Computed values

DFT (r2SCAN) run on AuBPd3 (C2/m, no. 12) finished: ρλ figure of merit along the worst transport axis = 13.6 ×10⁻¹⁶ Ω m²
DFT (r2SCAN) run on AlB10Mg4 (P6/mmm, no. 191) finished: ρλ figure of merit along the worst transport axis = 16.0 ×10⁻¹⁶ Ω m²